amorphous InGaZnO4 slab bearing 6.9 OH per square nanometer of surface, band of the Si-H stretch of SiH3 bonded to O (the 3rd highest in wavenumber of 3 such; one mode per cell) at the reacting site before the step O-SiH3* + H2O → O-SiH2(OH)* + H2 (earlier: SiH3(NiPr2) binds at O-H and loses NiPr2 as HNiPr2), cell area 1.2 nm² by r²SCAN+rVV10 (remark: such values missed their lab check in r2SCAN+rVV10; one small patch, and a learned potential made the glass) => vibrational frequency in the harmonic approximation 2123 cm^-1, anharmonic wavenumber ν̃_anh (Morse approximation) 2045 cm^-1, ω_harm (D in place of H) 1526 cm^-1
amorphous In2O3, In atom (with a share of the trapped electrons; neighbours O at 2.14, 2.17, 2.19, 2.21 and 2.32 Å; nearest metal In at 3.00 Å; 2.94 Å from the defect) at interstitial H (charge -1; as a hydroxyl; nearest metals In at 2.3 Å, In at 2.6 Å, In at 2.7 Å, In at 2.9 Å and In at 3.0 Å) by r2SCAN meta-GGA (remark: such values missed their lab check, which had only other elements; a learned potential made the glass; metals trap two of the electrons, and in HSE06 such forms are almost never as stable as charge +1; includes a lasting rearrangement of the glass) => nuclear quadrupole interaction constant C_Q(¹¹⁵In) -137 MHz, asymmetry ηQ of the quadrupole coupling tensor 0.85
rutile (TiO2), substitutional Co impurity at the Ti site (CoTi), charge +1, spin 1, about C1 symmetry, nucleus: Ti with 6 O at 1.82 to 2.17 Å, 2.17 Å from the atom with the most spin by HSE06 hybrid DFT (remark: hardly checked against measurements for such a metal; this charge is never the stable one) => ⁴⁷Ti isotropic hyperfine coupling constant 1.36 MHz, axial component of the ⁴⁷Ti hyperfine tensor, (A∥ − a_iso)/2 -0.10 MHz
InAs (space group F-43m, cubic), [100] tensile test under a steady hydrostatic tensile preload of 2 GPa, otherwise free to deform, stress and strain zeroed after preloading by RPBE => true tensile stress at 30% strain 9.81 GPa, true tensile stress at 32.5% strain 9.93 GPa, true tensile stress at 35% strain 9.97 GPa, true tensile stress at 37.5% strain 9.90 GPa, true tensile stress at 40% strain 9.78 GPa, true tensile stress at 42.5% strain 9.52 GPa
H penetration into Mo(100), adsorbed hydrogen at 10.1 atoms per nm² (8 per cell), only the most loosely bound atom below the surface, moving from its most favorable site at most 2.15 Å deep to the most favorable one between 2.15 and 4.3 Å deep by r²SCAN+rVV10 on rescaled rev-vdW-DF2 geometries (remark: not checked against measurements) => overall activation barrier Ea (not ZPE-corrected) 0.43 eV
bare monoclinic HfO2(001), O atom (bonded to 2 O) of intact adsorbed O3, coverage 0.95 per nm² by r²SCAN ΔSCF on r²SCAN+rVV10 geometries (remark: its lab check passed, but had no case like this; the surface is metastable, as it has a lower form; at best metastable, as a reacted form is lower; a bond of the surface opens; less sure, as electrons probably drifted into a level that the hole pulls down) => BE(O 1s) relative to E_vac of the surface prior to adsorption (single-line experimental calibration) 540.56 eV, O 1s binding energy shift relative to the substrate peak 4.51 eV, ΔBE_final(O 1s) vs. substrate peak 0.35 eV
(V_O + H) near the interface of amorphous SiO2 with overlying monoclinic HfO2(001), 2.5 Å from interface 1 in m-HfO2 by HISS (remark: one site in one model; not checked against measurements) => E_bind of H (isolated-atom reference, positive = stable against loss of the atom), same charge 0 with and without the atom 2.42 eV
amorphous InZnO_x (In/Zn = 1/3), O atom (bonded to 4 Zn; to 5 Zn without the defect; 2.29 Å from the defect) at an O vacancy (charge +2; the missing O was bonded to 4 Zn; nearest metals Zn at 1.8 Å, Zn at 1.9 Å, Zn at 2.0 Å, Zn at 2.1 Å and Zn at 3.0 Å) by r2SCAN meta-GGA (remark: not checked against measurements; a learned potential made the glass; without the cell's charged background, about 0.2 eV higher per unit of positive charge; with the core hole its sign may differ) => initial-state ΔBE(O 1s) vs. the O mean in the defect-free film 0.03 eV, defect-induced initial-state shift in the O 1s binding energy of the same atom 0.29 eV
hexagonal La2O3 (space group P-3m1), C on O's site, net spin 1 μB at charge +1 and 2 μB at charge 0, in a metastable form at charge +1 by r2SCAN meta-GGA (remark: one charge is never the lowest (negative U); a lower electronic state was found; such barriers missed their lab check, and real ones can be far lower) => electron capture barrier Eb (classical, CCD, initial charge state q = +1) 1.96 eV, Marcus electron-capture barrier, q = +1 1.98 eV
polar orthorhombic (Pca21) Hf0.5Zr0.5O2 with Mg on 3.12% of the cation sites, compensating vacancies on 1.56% of the O sites and uncompensated vacancies on 1.56% of the O sites, stress-free, one quasi-random Zr16Hf15MgO62 cell, uniform polarization reversal with oxygen crossing the cation planes, through Pbcm by DFT (PBEsol) (remark: the same calculation in r2SCAN+rVV10 missed its lab check; real films switch at far lower fields) => intrinsic Ec from the steepest slope of the path (forward) 16.1 MV/cm, intrinsic coercive field from max. dE/dP along the path, backward switching 15.5 MV/cm
otherwise hydrogen-terminated 4H-SiC(11-20) surface, reaction AlCl3(g) → AlCl2* + Cl* (dissociative adsorption; AlCl2 goes to the C atom and Cl to the Si atom) at two bonded surface atoms (bare Si and bare C), 1.07 nm² supercell by r²SCAN+rVV10 (remark: the saddle covers only a later part of the step) => zero-point correction to the activation barrier (from the start of the path) -0.01 eV, zero-point vibrational energy (ZPVE) correction to the transition state energy with respect to the isolated reactants 0.06 eV
CH3CH2CH3* → CH3CH2CH2* + H* on the Al-terminated NiAl(100) surface by harmonic transition-state theory on optB88-vdW//rev-vdW-DF2 (remark: the same calculation in rev-vdW-DF2 missed its lab check on barriers) => log10(k1/s⁻¹), forward step, T = 200 °C 2.8, log10(k1/s⁻¹), forward step, T = 300 °C 4.4, log10(k1/s⁻¹), forward step, T = 400 °C 5.4, log10 of the reverse reaction rate per site in s⁻¹ at unit coverages and 300 °C -1.3, log10 of the fraction of gas-phase collisions with the surface that lead to reaction at 300 °C -7.8